Computed values

Within unimolecular rate theory on r2SCAN-D4//PBE0-D3(BJ), gaseous CH2CCHNH2 (10 Pa in 100 Pa of N2) (remark: the same calculation in ωB97M-V missed its lab check on main-group rates; faster routes may be missing) is found to have an upper-limit log10 k_tot (k_tot in s⁻¹), single-step unimolecular dissociation, all channels, 100 °C of -23.9, an upper-limit log10 k_tot (k_tot in s⁻¹), single-step unimolecular dissociation, all channels, 200 °C of -15.1, an upper-limit log10 k_tot (k_tot in s⁻¹), single-step unimolecular dissociation, all channels, 300 °C of -9.6, an upper-limit log10 k_tot (k_tot in s⁻¹), single-step unimolecular dissociation, all channels, 400 °C of -5.8 and a temperature for an upper-limit total one-step unimolecular decomposition rate of 0.01 s⁻¹ of 555 °C.